First-principles data

When AgGdSrTe₃ (Cmcm, orthorhombic) is calculated with r²SCAN+rVV10, the maximum spin moment within an atomic sphere is 7.03 Bohr magnetons and the energy difference E_non-AM − EAM between the most stable non-altermagnetic and altermagnetic orders is -0.5 meV per magnetic atom.